We ran r²SCAN molecular dynamics on one impact of a neutral 6.8 eV Xe atom on bare Pt(111) (incident at 30° from the normal, on a line that passes 1.75 Å from Pt at the top and 1.50 Å from Pt at the top, slab at 0 K, depths below the host's highest atom, negative above it) (remark: one trajectory, not a mean) and found that its E_kin,proj(t = 113.5 fs) is 3.02 eV, its E_kin,proj(t = 149.5 fs) is 2.56 eV, its E_kin,proj(t = 209.5 fs) is 2.96 eV, its E_kin,proj(t = 269.5 fs) is 3.01 eV, its E_kin,proj(t = 299.5 fs) is 2.98 eV and its E_kin,proj(t = 359.5 fs) is 2.92 eV.
We ran r²SCAN molecular dynamics on one impact of a neutral 15 eV He atom on bare W(100) (incident along the normal, on a line that passes 1.45 Å from W at the top and 1.70 Å from W at the top, slab at 0 K, depths below the host's highest atom, negative above it) (remark: one trajectory, not a mean) and found that its E_kin,proj(t = 0.5 fs) is 14.94 eV, its E_kin,proj(t = 2.9 fs) is 14.78 eV, its E_kin,proj(t = 5.4 fs) is 14.37 eV, its E_kin,proj(t = 7.9 fs) is 13.39 eV, its E_kin,proj(t = 10.5 fs) is 10.82 eV and its E_kin,proj(t = 13.5 fs) is 8.01 eV.
We ran r²SCAN molecular dynamics on one impact of a neutral 15 eV Ar atom on F/Si(100)-(2×1) (two F per dimer, one on each atom) (incident along the normal, aimed at a point 0.1 Å from the highest Si atom, on a line that passes 0.59 Å from F 1.5 Å above the top and 0.10 Å from Si at the top, slab at 0 K, depths below the host's highest atom, negative above it) (remark: one trajectory, not a mean) and found that its E_kin,proj(t = 1.3 fs) is 15.01 eV, its E_kin,proj(t = 8.9 fs) is 14.89 eV, its E_kin,proj(t = 16.7 fs) is 13.31 eV, its E_kin,proj(t = 23.7 fs) is 7.86 eV, its E_kin,proj(t = 25.8 fs) is 6.13 eV and its E_kin,proj(t = 40.1 fs) is 3.09 eV.